triclinic C₄H₁₂BN [P1̄] by r²SCAN+rVV10 -> linear pressure coefficient of Eg 122 meV/GPa, theoretical slope of Eg versus the natural logarithm of volume -1.34 eV, bulk modulus −V(∂P/∂V) 11.0 GPa
monoclinic C₁₂H₁₅BN₂ [P2₁/m] by r²SCAN+rVV10 -> linear pressure coefficient of Eg -187 meV/GPa, theoretical slope of Eg versus the natural logarithm of volume 1.97 eV, theoretical logarithmic volume derivative of the minimum direct bandgap 1.54 eV, bulk modulus −V(∂P/∂V) 10.5 GPa
monoclinic C₁₂H₂₈Cd₃N₃₀O₂ [C2] by r²SCAN+rVV10 -> linear pressure coefficient of Eg 11.5 meV/GPa, theoretical slope of Eg versus the natural logarithm of volume -0.35 eV, theoretical logarithmic volume derivative of the minimum direct bandgap -0.67 eV, bulk modulus −V(∂P/∂V) 30.6 GPa
monoclinic C₁₁H₁₁Br₂N₂Sb [P2₁/m] by r²SCAN+rVV10 -> linear pressure coefficient of Eg -33.2 meV/GPa, theoretical slope of Eg versus the natural logarithm of volume 0.35 eV, theoretical logarithmic volume derivative of the minimum direct bandgap -0.14 eV, bulk modulus −V(∂P/∂V) 10.7 GPa
cubic rhodium trifluoride [Fd3̄m] by DFT-r2SCAN -> linear pressure coefficient of Eg 88.1 meV/GPa, theoretical slope of Eg versus the natural logarithm of volume -4.41 eV, theoretical logarithmic volume derivative of the minimum direct bandgap -4.49 eV, bulk modulus −V(∂P/∂V) 50.1 GPa
chalcopyrite cadmium germanium phosphide [I4̄2d] by DFT-r2SCAN -> linear pressure coefficient of Eg 91.1 meV/GPa, theoretical slope of Eg versus the natural logarithm of volume -6.75 eV, theoretical logarithmic volume derivative of the minimum direct bandgap -6.75 eV, bulk modulus −V(∂P/∂V) 74.1 GPa [measured: pressure slope of the gap 97 meV/GPa (300 K, absorption)]
hexagonal Rb₂Se₂ [P6̄2m] by r²SCAN+rVV10 -> linear pressure coefficient of Eg -38.8 meV/GPa, theoretical slope of Eg versus the natural logarithm of volume 0.63 eV, theoretical logarithmic volume derivative of the minimum direct bandgap -0.46 eV, bulk modulus −V(∂P/∂V) 16.3 GPa
chalcopyrite AlInAs₂ by r²SCAN+rVV10 -> linear pressure coefficient of Eg 98.5 meV/GPa, theoretical slope of Eg versus the natural logarithm of volume -6.77 eV, theoretical logarithmic volume derivative of the minimum direct bandgap -6.77 eV, bulk modulus −V(∂P/∂V) 68.7 GPa
monoclinic VP₂O₆ [C2/c] by r²SCAN+U -> linear pressure coefficient of Eg 0.1 meV/GPa, theoretical slope of Eg versus the natural logarithm of volume -0.01 eV, theoretical logarithmic volume derivative of the minimum direct bandgap -0.01 eV, volume dependence of the magnetic moment, ∂ln m/∂ln V 0.16, bulk modulus −V(∂P/∂V) 87.4 GPa
tetragonal SnAlAgTe₄ [I4̄] by r²SCAN+rVV10 -> linear pressure coefficient of Eg -113 meV/GPa, theoretical slope of Eg versus the natural logarithm of volume 3.41 eV, theoretical logarithmic volume derivative of the minimum direct bandgap -0.89 eV, bulk modulus −V(∂P/∂V) 30.3 GPa
orthorhombic NaKTe [Pnma] by r²SCAN+rVV10 -> linear pressure coefficient of Eg 166 meV/GPa, theoretical slope of Eg versus the natural logarithm of volume -3.31 eV, theoretical logarithmic volume derivative of the minimum direct bandgap -3.31 eV, bulk modulus −V(∂P/∂V) 19.9 GPa
cubic Ga₃InSb₄ [P4̄3m] by r²SCAN+rVV10 -> linear pressure coefficient of Eg 103 meV/GPa, theoretical slope of Eg versus the natural logarithm of volume -5.44 eV, theoretical logarithmic volume derivative of the minimum direct bandgap -5.44 eV, bulk modulus −V(∂P/∂V) 52.8 GPa
NaZnAsO4 [P63] by DFT-r2SCAN -> linear pressure coefficient of Eg 20.1 meV/GPa, theoretical slope of Eg versus the natural logarithm of volume -0.81 eV, theoretical logarithmic volume derivative of the minimum direct bandgap -0.81 eV, bulk modulus −V(∂P/∂V) 40.3 GPa
BaSnVF6 [P1] by r²SCAN+U -> linear pressure coefficient of Eg 11.3 meV/GPa, theoretical slope of Eg versus the natural logarithm of volume -0.39 eV, theoretical logarithmic volume derivative of the minimum direct bandgap 0.02 eV, volume dependence of the magnetic moment, ∂ln m/∂ln V 0.01, bulk modulus −V(∂P/∂V) 34.4 GPa
trigonal C₇H₃N₂NaO₆ [P3₁21] by r²SCAN+rVV10 -> linear pressure coefficient of Eg -30.1 meV/GPa, theoretical slope of Eg versus the natural logarithm of volume 0.71 eV, theoretical logarithmic volume derivative of the minimum direct bandgap 0.57 eV, bulk modulus −V(∂P/∂V) 23.7 GPa
cubic cesium europium chloride by r²SCAN+rVV10 -> linear pressure coefficient of Eg 18.8 meV/GPa, theoretical slope of Eg versus the natural logarithm of volume -0.48 eV, theoretical logarithmic volume derivative of the minimum direct bandgap -0.48 eV, volume dependence of the magnetic moment, ∂ln m/∂ln V 0.01, bulk modulus −V(∂P/∂V) 25.7 GPa
tetragonal Sc₂VO₈As [I4̄m2] by DFT-r2SCAN -> linear pressure coefficient of Eg 7.3 meV/GPa, theoretical slope of Eg versus the natural logarithm of volume -1.17 eV, theoretical logarithmic volume derivative of the minimum direct bandgap -1.17 eV, bulk modulus −V(∂P/∂V) 161 GPa
tetragonal PtAgF₄ [I4/mcm] by DFT-r2SCAN -> linear pressure coefficient of Eg -0.5 meV/GPa, theoretical slope of Eg versus the natural logarithm of volume 0.03 eV, theoretical logarithmic volume derivative of the minimum direct bandgap 0.32 eV, volume dependence of the magnetic moment, ∂ln m/∂ln V 0.15, bulk modulus −V(∂P/∂V) 61.0 GPa
triclinic lead(II) pyrophosphate [P1̄] by DFT-r2SCAN -> linear pressure coefficient of Eg 78.2 meV/GPa, theoretical slope of Eg versus the natural logarithm of volume -3.63 eV, theoretical logarithmic volume derivative of the minimum direct bandgap -4.16 eV, bulk modulus −V(∂P/∂V) 46.4 GPa
tetragonal Ga₂BiS₄ [P4/nnc] by DFT-r2SCAN -> linear pressure coefficient of Eg -13.6 meV/GPa, theoretical slope of Eg versus the natural logarithm of volume 0.32 eV, theoretical logarithmic volume derivative of the minimum direct bandgap 0.31 eV, bulk modulus −V(∂P/∂V) 23.2 GPa
triclinic Mn₃SnP₆O₂₄ [P1] by r²SCAN+U -> linear pressure coefficient of Eg -18.3 meV/GPa, theoretical slope of Eg versus the natural logarithm of volume 1.21 eV, theoretical logarithmic volume derivative of the minimum direct bandgap 1.56 eV, volume dependence of the magnetic moment, ∂ln m/∂ln V 0.17, bulk modulus −V(∂P/∂V) 66.2 GPa
orthorhombic PbS₃O₁₀ [Pbcn] by DFT-r2SCAN -> linear pressure coefficient of Eg 96.8 meV/GPa, theoretical slope of Eg versus the natural logarithm of volume -2.72 eV, theoretical logarithmic volume derivative of the minimum direct bandgap -2.67 eV, bulk modulus −V(∂P/∂V) 28.1 GPa
tetragonal MoSn₂O₆ [P4₂/mnm] by r²SCAN+U -> linear pressure coefficient of Eg 3.2 meV/GPa, theoretical slope of Eg versus the natural logarithm of volume -0.70 eV, theoretical logarithmic volume derivative of the minimum direct bandgap -0.70 eV, volume dependence of the magnetic moment, ∂ln m/∂ln V 0.20, bulk modulus −V(∂P/∂V) 219 GPa
monoclinic SrRh₂Se₄O₁₂ [P2/m] by DFT-r2SCAN -> linear pressure coefficient of Eg 9.9 meV/GPa, theoretical slope of Eg versus the natural logarithm of volume -0.60 eV, theoretical logarithmic volume derivative of the minimum direct bandgap -1.82 eV, bulk modulus −V(∂P/∂V) 60.4 GPa